{"formula": "titanium tin selenide (TiSnSe)", "sg": "No. 156", "xc": "GGA-PBEsol", "density of states N(E) averaged over approximately E_F ± 0.4 eV [states/eV per atom]": 0.620}